Calculated properties

With GGA-PBEsol, we obtain for HfNb5Pd2 (space group Immm) (-2% biaxial strain in the (100) plane) a lowest zone-centre optic mode frequency (negative when imaginary) of 77.80 cm⁻¹. Calculations on LaYCuZn (space group F-43m) (on the lattice of LaYAgZn) with AM05 yield a lowest zone-centre optic mode frequency (negative when imaginary) of 72.78 cm⁻¹. With GGA-PBEsol, we obtain for SrPd2As2 (space group I4/mmm) (on the lattice of SrCo2As2) a lowest zone-centre optic mode frequency (negative when imaginary) of 80.31 cm⁻¹. With HSE06 hybrid DFT, we obtain for SrPtO3 (space group Imma) (-2% biaxial strain in the (100) plane) a lowest zone-centre optic mode frequency (negative when imaginary) of 64.95 cm⁻¹. Calculations on β-zinc molybdate with PET-OMat-S (machine-learned potential) yield a lowest zone-centre optic mode frequency (negative when imaginary) of 92.43 cm⁻¹. Calculations on trigonal TiPtSe4 (space group P-3m1) with rVV10 yield a lowest zone-centre optic mode frequency (negative when imaginary) of 30.20 cm⁻¹. Calculations on rhombohedral Ga2Al3P2Sb3 (space group R3m) with GGA-PBEsol yield a lowest zone-centre optic mode frequency (negative when imaginary) of 34.98 cm⁻¹, a mean phonon thermal conductivity κph at a temperature of 300 K of 18.89 W/(m K), a κ_lat ⊥ c at 300 K of 21.77 W/(m K) and an isotopically pure lattice thermal conductivity κ_pure at 300 K, averaged over x, y and z of 19.18 W/(m K). Calculations on tetragonal ZnNi2AuN (space group P4/mmm) with GGA-PBEsol yield a lowest zone-centre optic mode frequency (negative when imaginary) of 77.12 cm⁻¹, a ρph(300 K) in the ab plane of 49.05 μΩ-cm, an e-ph resistivity at 300 K (I ∥ c) of 43.67 μΩ-cm, a λe-ph of 0.461 and an electron mean free path λ (300 K) of 3.531 nm. With HSE06 hybrid DFT, we obtain for hexagonal CuIn (space group P63/mmc) a lowest zone-centre optic mode frequency (negative when imaginary) of 96.86 cm⁻¹. With SevenNet-l3i5 (machine-learned potential), we obtain for rhombohedral NaMnCl3 (sodium manganese trichloride) (space group R-3) a lowest zone-centre optic mode frequency (negative when imaginary) of 78.37 cm⁻¹. Calculations on tetragonal B2NP (space group P-4m2) with GFN1-xTB (tight binding) yield a lowest zone-centre optic mode frequency (negative when imaginary) of 387.7 cm⁻¹. With r2SCAN meta-GGA, we obtain for orthorhombic RbBa2TaO5 (space group Immm) (+0.8% biaxial strain parallel to (010)) a lowest zone-centre optic mode frequency (negative when imaginary) of 38.46 cm⁻¹, an average ε∞ of 3.847 and a polarization-averaged long-wavelength refractive index of 1.961. With MACE-MPA-0 (machine-learned potential), we obtain for tetragonal BaCuSn3 (space group I4mm) (+1% biaxial strain parallel to (100)) a lowest zone-centre optic mode frequency (negative when imaginary) of 56.39 cm⁻¹. With PET-OMAD-S (machine-learned potential), we obtain for MnP-type vanadium monosulfide (+1.5% shear, axes [001] and [100]) a lowest zone-centre optic mode frequency (negative when imaginary) of 147.2 cm⁻¹. With PET-OMAD-S (machine-learned potential), we obtain for trigonal Ni2In3 (space group P-3m1) (+2% biaxial strain parallel to (11-20)) a lowest zone-centre optic mode frequency (negative when imaginary) of 99.97 cm⁻¹. With GGA-PBEsol, we obtain for Ti3TaIn2C2 (space group P3m1) a lowest zone-centre optic mode frequency (negative when imaginary) of 66.83 cm⁻¹, a ρph(300 K) in the ab plane of 18.07 μΩ-cm, an e-ph resistivity at 300 K (I ∥ c) of 57.42 μΩ-cm, a λe-ph of 0.290 and an electron mean free path λ (300 K) of 15.87 nm.